## Sr2BN2F [Pnma], electrons
r²SCAN + SOC results
Seebeck coefficient (1e+18 cm⁻³ doping, 600 K): -487 μV K⁻¹
Seebeck coefficient (1e+19 cm⁻³ doping, 600 K): -292 μV K⁻¹
Seebeck coefficient (1e+20 cm⁻³ doping, 600 K): -122 μV K⁻¹

## monoclinic Ag3F7Zr [No. 8], electron carriers
r²SCAN + SOC results
Seebeck coefficient (1e+18 cm⁻³ doping, 600 K): -539 μV K⁻¹
Seebeck coefficient (1e+19 cm⁻³ doping, 600 K): -342 μV K⁻¹
Seebeck coefficient (1e+20 cm⁻³ doping, 600 K): -159 μV K⁻¹
Seebeck coefficient (1e+21 cm⁻³ doping, 600 K): -44 μV K⁻¹

## rhombohedral ordered Mg0.5Hg0.5O [No. 166], electron carriers
r²SCAN + SOC results
Seebeck coefficient (1e+18 cm⁻³ doping, 600 K): -655 μV K⁻¹
Seebeck coefficient (1e+19 cm⁻³ doping, 600 K): -457 μV K⁻¹
Seebeck coefficient (1e+20 cm⁻³ doping, 600 K): -261 μV K⁻¹
Seebeck coefficient (1e+21 cm⁻³ doping, 600 K): -94 μV K⁻¹

## hexagonal Ba4Nb2O9 [No. 176], p-type transport
r²SCAN + SOC results
remark: The holes are so heavy that they may hop rather than move in bands, which the calculation assumes
Seebeck coefficient (1e+18 cm⁻³ doping, 600 K): 808 μV K⁻¹
Seebeck coefficient (1e+19 cm⁻³ doping, 600 K): 609 μV K⁻¹
Seebeck coefficient (1e+20 cm⁻³ doping, 600 K): 411 μV K⁻¹
Seebeck coefficient (1e+21 cm⁻³ doping, 600 K): 211 μV K⁻¹

## rhombohedral LuRbS2 [No. 166], p-type transport
r²SCAN + SOC results
Seebeck coefficient (1e+18 cm⁻³ doping, 600 K): 631 μV K⁻¹
Seebeck coefficient (1e+19 cm⁻³ doping, 600 K): 434 μV K⁻¹
Seebeck coefficient (1e+20 cm⁻³ doping, 600 K): 247 μV K⁻¹
Seebeck coefficient (1e+21 cm⁻³ doping, 600 K): 91 μV K⁻¹

## Pd2GeO6 [C2/m], electrons
HSE06 + SOC results
Seebeck coefficient (1e+18 cm⁻³ doping, 600 K): -615 μV K⁻¹
Seebeck coefficient (1e+19 cm⁻³ doping, 600 K): -418 μV K⁻¹
Seebeck coefficient (1e+20 cm⁻³ doping, 600 K): -233 μV K⁻¹
Seebeck coefficient (1e+21 cm⁻³ doping, 600 K): -115 μV K⁻¹

## melilite-type Ba2Ge2MgO7, electron carriers
r²SCAN + SOC results
Seebeck coefficient (1e+18 cm⁻³ doping, 600 K): -472 μV K⁻¹
Seebeck coefficient (1e+19 cm⁻³ doping, 600 K): -277 μV K⁻¹
Seebeck coefficient (1e+20 cm⁻³ doping, 600 K): -110 μV K⁻¹

## hexagonal As4Ca3P2Sr3 [No. 189], electron carriers
r²SCAN + SOC results
remark: The undoped crystal's own electrons and holes change the coefficient by 10 μV/K or more up to 10¹⁸ per cm³ at 600 K and up to 10¹⁹ at 900 K, and the second set's often at heavier doping and lower temperature too. Those values hang on the gap, and on giving electrons and holes the same relaxation time. r2SCAN usually makes a gap too narrow. HSE06 gives these bands a gap of 0.65 eV
Seebeck coefficient (1e+18 cm⁻³ doping, 600 K): -319 μV K⁻¹
Seebeck coefficient (1e+19 cm⁻³ doping, 600 K): -344 μV K⁻¹
Seebeck coefficient (1e+20 cm⁻³ doping, 600 K): -180 μV K⁻¹
Seebeck coefficient (1e+21 cm⁻³ doping, 600 K): -83 μV K⁻¹

## CoO2H [R-3m], electrons
r²SCAN+U + SOC results
Seebeck coefficient (1e+18 cm⁻³ doping, 600 K): -782 μV K⁻¹
Seebeck coefficient (1e+19 cm⁻³ doping, 600 K): -584 μV K⁻¹
Seebeck coefficient (1e+20 cm⁻³ doping, 600 K): -386 μV K⁻¹
Seebeck coefficient (1e+21 cm⁻³ doping, 600 K): -199 μV K⁻¹

## tetragonal K2O12P4Pb [No. 82], electron carriers
HSE06 + SOC results
Seebeck coefficient (1e+18 cm⁻³ doping, 600 K): -682 μV K⁻¹
Seebeck coefficient (1e+19 cm⁻³ doping, 600 K): -484 μV K⁻¹
Seebeck coefficient (1e+20 cm⁻³ doping, 600 K): -287 μV K⁻¹
Seebeck coefficient (1e+21 cm⁻³ doping, 600 K): -103 μV K⁻¹

## Rh3InPbS2 [R-3m], holes
r²SCAN + SOC results
remark: The undoped crystal's own electrons and holes change the coefficient by 10 μV/K or more up to 10²¹ per cm³ at 300 K, up to 10²¹ at 600 K and up to 10²¹ at 900 K, and the second set's often at heavier doping and lower temperature too. Those values, of which some even have their sign reversed, hang on the overlap, and on giving electrons and holes the same relaxation time. r2SCAN can close a real gap. HSE06 gives these bands no gap
Seebeck coefficient (1e+18 cm⁻³ doping, 600 K): -12 μV K⁻¹
Seebeck coefficient (1e+19 cm⁻³ doping, 600 K): -12 μV K⁻¹
Seebeck coefficient (1e+20 cm⁻³ doping, 600 K): -10 μV K⁻¹
Seebeck coefficient (1e+21 cm⁻³ doping, 600 K): 22 μV K⁻¹

## orthorhombic CaNb2O6 (calcium metaniobate) [No. 55], p-type transport
HSE06 + SOC results
Seebeck coefficient (1e+18 cm⁻³ doping, 600 K): 739 μV K⁻¹
Seebeck coefficient (1e+19 cm⁻³ doping, 600 K): 541 μV K⁻¹
Seebeck coefficient (1e+20 cm⁻³ doping, 600 K): 344 μV K⁻¹
Seebeck coefficient (1e+21 cm⁻³ doping, 600 K): 157 μV K⁻¹

## tetragonal BeCdS2 [No. 122], electron carriers
HSE06 + SOC results
Seebeck coefficient (1e+18 cm⁻³ doping, 600 K): -422 μV K⁻¹
Seebeck coefficient (1e+19 cm⁻³ doping, 600 K): -230 μV K⁻¹
Seebeck coefficient (1e+20 cm⁻³ doping, 600 K): -83 μV K⁻¹

## cubic Si(CN2)2 (silicon dicarbodiimide) [No. 224], p-type transport
HSE06 + SOC results
Seebeck coefficient (1e+18 cm⁻³ doping, 600 K): 772 μV K⁻¹
Seebeck coefficient (1e+19 cm⁻³ doping, 600 K): 574 μV K⁻¹
Seebeck coefficient (1e+20 cm⁻³ doping, 600 K): 375 μV K⁻¹
Seebeck coefficient (1e+21 cm⁻³ doping, 600 K): 177 μV K⁻¹

## tetragonal BaO12Sr3Ti4 [No. 123], p-type transport
r²SCAN + SOC results
Seebeck coefficient (1e+18 cm⁻³ doping, 600 K): 800 μV K⁻¹
Seebeck coefficient (1e+19 cm⁻³ doping, 600 K): 602 μV K⁻¹
Seebeck coefficient (1e+20 cm⁻³ doping, 600 K): 404 μV K⁻¹
Seebeck coefficient (1e+21 cm⁻³ doping, 600 K): 211 μV K⁻¹

## tetragonal ErLiO2, p-type transport
HSE06 results
Seebeck coefficient (1e+18 cm⁻³ doping, 600 K): 806 μV K⁻¹
Seebeck coefficient (1e+19 cm⁻³ doping, 600 K): 608 μV K⁻¹
Seebeck coefficient (1e+20 cm⁻³ doping, 600 K): 409 μV K⁻¹
Seebeck coefficient (1e+21 cm⁻³ doping, 600 K): 212 μV K⁻¹

## monazite-type CaSO4 [P21/c], electrons
r²SCAN + SOC results
Seebeck coefficient (1e+18 cm⁻³ doping, 600 K): -501 μV K⁻¹
Seebeck coefficient (1e+19 cm⁻³ doping, 600 K): -306 μV K⁻¹
Seebeck coefficient (1e+20 cm⁻³ doping, 600 K): -132 μV K⁻¹
Seebeck coefficient (1e+21 cm⁻³ doping, 600 K): -50 μV K⁻¹

## stannite-type copper zinc silicon sulfide, electron carriers
HSE06 + SOC results
Seebeck coefficient (1e+18 cm⁻³ doping, 600 K): -409 μV K⁻¹
Seebeck coefficient (1e+19 cm⁻³ doping, 600 K): -220 μV K⁻¹
Seebeck coefficient (1e+20 cm⁻³ doping, 600 K): -96 μV K⁻¹

## tetragonal AgBiMo4O14 [No. 79], p-type transport
HSE06 + SOC results
remark: The holes are so heavy that they may hop rather than move in bands, which the calculation assumes
Seebeck coefficient (1e+18 cm⁻³ doping, 600 K): 760 μV K⁻¹
Seebeck coefficient (1e+19 cm⁻³ doping, 600 K): 562 μV K⁻¹
Seebeck coefficient (1e+20 cm⁻³ doping, 600 K): 362 μV K⁻¹
Seebeck coefficient (1e+21 cm⁻³ doping, 600 K): 152 μV K⁻¹

## monoclinic SnI2 (tin(II) iodide) [No. 12], electron carriers
r²SCAN + SOC results
Seebeck coefficient (1e+18 cm⁻³ doping, 600 K): -547 μV K⁻¹
Seebeck coefficient (1e+19 cm⁻³ doping, 600 K): -353 μV K⁻¹
Seebeck coefficient (1e+20 cm⁻³ doping, 600 K): -193 μV K⁻¹
Seebeck coefficient (1e+21 cm⁻³ doping, 600 K): -62 μV K⁻¹

## HgCd3Te4 [P-43m], electrons
r²SCAN + SOC results
remark: The undoped crystal's own electrons and holes change the coefficient by 10 μV/K or more up to 10¹⁸ per cm³ at 900 K, and the second set's often at heavier doping and lower temperature too. Those values hang on the gap, and on giving electrons and holes the same relaxation time. r2SCAN usually makes a gap too narrow. HSE06 gives these bands a gap of 0.82 eV
Seebeck coefficient (1e+18 cm⁻³ doping, 600 K): -236 μV K⁻¹
Seebeck coefficient (1e+19 cm⁻³ doping, 600 K): -96 μV K⁻¹

## rock-salt potassium fluoride, electron carriers
r²SCAN + SOC results
Seebeck coefficient (1e+18 cm⁻³ doping, 600 K): -506 μV K⁻¹
Seebeck coefficient (1e+19 cm⁻³ doping, 600 K): -310 μV K⁻¹
Seebeck coefficient (1e+20 cm⁻³ doping, 600 K): -133 μV K⁻¹

## triclinic HKO10P3Y [No. 2], p-type transport
r²SCAN + SOC results
remark: The holes are so heavy that they may hop rather than move in bands, which the calculation assumes
Seebeck coefficient (1e+18 cm⁻³ doping, 600 K): 739 μV K⁻¹
Seebeck coefficient (1e+19 cm⁻³ doping, 600 K): 540 μV K⁻¹
Seebeck coefficient (1e+20 cm⁻³ doping, 600 K): 342 μV K⁻¹
Seebeck coefficient (1e+21 cm⁻³ doping, 600 K): 141 μV K⁻¹

## monoclinic FNaO4PY [No. 12], electron carriers
HSE06 + SOC results
Seebeck coefficient (1e+18 cm⁻³ doping, 600 K): -500 μV K⁻¹
Seebeck coefficient (1e+19 cm⁻³ doping, 600 K): -304 μV K⁻¹
Seebeck coefficient (1e+20 cm⁻³ doping, 600 K): -133 μV K⁻¹